First-principles data

When an O atom (in C6H15O3Si; bonded to C and Si; one of 2 alike) of reacted Si(OEt)4 (split into C6H15O3Si (on O) and C2H5O (on Si)) on amorphous SiO2 after drying, with 1.4 free OH/nm² and exposed, strained Si centers (coverage 0.69 per nm²) is calculated with r2SCAN+rVV10 (remark: one small patch, and a learned potential made the glass; the surface is metastable, as it has a lower form; other products may be lower), the r(O-C) is 1.43 Å, the r(O-Si) is 1.63 Å and the z coordinate relative to the highest non-hydrogen atom of the slab without adsorbate is 1.4 Å.
When an In atom (bonded to 5 O; 3.80 Å from the defect) at an O vacancy holding one H (charge +1; as H on metal; the missing O was bonded to 2 In and 1 Ga; nearest metals Ga at 1.8 Å, In at 2.3 Å, In at 2.4 Å, Ga at 3.3 Å and In at 3.4 Å) in low-density amorphous structure of InGaZnO4 at 5.24 grams per cubic centimetre is calculated with r²SCAN (remark: such values missed their lab check, which had only other elements; a learned potential made the glass), the indium-115 quadrupolar coupling C_Q is 165 MHz and the asymmetry ηQ of the quadrupole coupling tensor is 0.15.
When the electron-induced heterolytic cleavage RhHF2 → RhF2⁺ + H⁻ in the gas phase is calculated with CCSD(T)//ωB97X-D3(BJ) (remark: not checked against measurements), the thermochemical threshold at 0 K is 12.21 eV.
When an O atom (bonded to 1 In and 3 Ga; 3.26 Å from the defect) at an O vacancy (charge +2; the missing O was bonded to 3 Ga; nearest metals Ga at 2.0 Å, Ga at 2.2 Å, Ga at 2.3 Å, Ga at 3.2 Å and Ga at 3.9 Å) in In-Ga-O in the amorphous phase (In:Ga at. ratio 1:5) is calculated with r²SCAN (remark: not checked against measurements; a learned potential made the glass; without the cell's charged background, about 0.2 eV higher per unit of positive charge; with the core hole its sign may differ), the O 1s binding energy shift in the initial-state approximation, relative to the O mean in the pristine film is -0.19 eV and the initial-state oxygen 1s core-electron binding energy minus that of the same atom without the defect is 0.15 eV.
We ran HSE06-D3(BJ)//r2SCAN+rVV10 on the reaction GaCl3(g) + H* → GaCl2* + HCl(g) (exchange with a surface group; the two bonds swap partners) at a surface Si atom on H-covered Si(110) (1.25 nm² cell) (remark: not checked against measurements) and found that its E_ads before reaction (negative = bound) is -0.71 eV.
When Sb_Ru at the unstable stacking fault along the 1/3[1-100] slip path on (0001) in hexagonal Ru [No. 194] is calculated with r²SCAN, the Q_Bader(Sb), site nearest the fault plane is 0.34 e, the nearest-neighbor distance of Sb on the site nearest the fault plane is 2.683 Å, the Bader charge on Sb in the bulk-like region far from the fault is 0.42 e, the nearest-neighbor distance of Sb far from the fault is 2.713 Å and the relaxation volume far from the fault is 5.8 Å^3.
We ran DD-RSH-CAM on an Ag interstitial (Ag_{i}) in ferroelectric orthorhombic ZrO2 and found that its minimum Ag–O interatomic distance in charge state +3 is 1.92 Å, its minimum Ag–O interatomic distance in charge state +2 is 2.01 Å, its minimum Ag–O interatomic distance in charge state +1 is 2.12 Å and its minimum Ag–O interatomic distance in charge state -1 is 2.26 Å.
When (cyclopentadienyl)tris(dimethylamido)hafnium adsorbed on a full inhibitor layer of iodoethane (bound by EtI → C2H5* + I*; 1.7 per nm²) on amorphous HfO2 surface with an OH density of 6.7 nm⁻² (1.19 nm² cell) is calculated with transition-state theory on rev-vdW-DF2//r2SCAN+rVV10 (remark: not checked against measurements; one patch of a glass that a learned potential made; with estimated vibrations), the Arrhenius E_des for intact molecular desorption at 250 °C is 0.82 eV, the 150 °C rate constant for desorption as the intact molecule, as log10(k/s⁻¹) is 9.4, the 250 °C rate constant for desorption as the intact molecule, as log10(k/s⁻¹) is 11.2 and the 350 °C rate constant for desorption as the intact molecule, as log10(k/s⁻¹) is 12.5.
When the band of the N-H stretch of weakly hydrogen-bonded NH bonded to two Si (one mode per cell) at the reacting site before the step N-H* + SiMe3Cl → N-SiMe2Cl* + CH4 on β-Si3N4(0001) surface terminated with 6.0 NH2 and 6.0 NH per nm² (1.5 nm² cell) is calculated with GGA-PBEsol (remark: not checked against measurements), the out-of-plane IR intensity per cell is 18 km/mol.
We ran DFT-LDA on (N, H) co-doped anatase TiO2 (1 N_O + 1 H_i in 16 f.u.) (lowest arrangement found, stress-free, space group Pm, the ideal anatase cell's axes a ≤ b) (remark: not checked against measurements; includes local shifts around the defects) and found that its mean Ti polar displacement ⟨ua⟩ is 0.013 Å, its avg. Ti polar shift ∥ b is 0.000 Å, its mean Ti polar displacement along the c axis is 0.002 Å and its P_ionic from formal oxidation states is 2.3 μC cm⁻².
When Ge on the Be site (GeBe) in bromellite (BeO) is calculated with r2SCAN with HSE06 band edges (remark: the host's gap may be too narrow), the (0/-) level relative to the valence band maximum is 7.47 eV, the (0/-) level's depth below the conduction band minimum is 2.09 eV, the (-/2-) level relative to the valence band maximum is 7.86 eV and the (-/2-) level's depth below the conduction band minimum is 1.70 eV.
When a surface Cu atom (bonded to 9 Cu, and to Ga of the adsorbate; level with the adsorbate-free surface's top heavy atom; one of 3 alike) beside intact adsorbed GaCl on clean Cu(111) surface (coverage 1.14 per nm²) is calculated with r2SCAN+rVV10, the smallest bonded Cu–Cu distance is 2.48 Å, the maximum Cu–Cu bond length is 2.57 Å and the distance from surface Cu to the bonded Ga atom of the adsorbate is 2.39 Å.
When the reaction CH2N* → HCN* + H* on Mo(321) is calculated with RPBE//rev-vdW-DF2 (remark: not checked against measurements), the ΔEr (each adsorbed species calculated separately) is -0.55 eV.
When the Mg vacancy (VMg) in B1 MgO (charge +1, spin 3/2, about C2v symmetry, nucleus: O with 6 Mg at 2.07 to 2.15 Å, 2.95 Å from the atom with the most spin, mean of 4 alike) is calculated with HSE (remark: HSE06, which gave the structure, may spread the hole too far), the isotropic part of the ¹⁷O hyperfine tensor is -0.55 MHz, the ¹⁷O anisotropic HFCC A_aniso (A∥ = A_iso + 2A_aniso) is -1.62 MHz, the ¹⁷O quadrupolar coupling constant CQ is -0.67 MHz, the asymmetry of the EFG tensor is 0.59, the spin-up minus spin-down electron count in the atom's Voronoi cell is 0.026 electrons and the atomic p spin population ρp (PAW sphere) is 0.024 electrons.
We ran HSE on Ru on Ge's site in alpha-GeTe [R3m] (remark: a charge may not be stable; this method missed its lab check) and found that its lowest stable defect charge state is -4 e.